First-principles data

non-crystalline InGaZnO₄ formed by cooling at 270 kelvin per picosecond, Ga atom (bonded to 4 O at 1.80 to 1.90 Å) (the lower in coupling of 2 such), defect-free, quenched sample 7 | LAK on r2SCAN geometries (remark: such values missed their lab check; a learned potential made the glass) | quadrupole interaction constant C_Q of the ⁷¹Ga nucleus: -17.0 MHz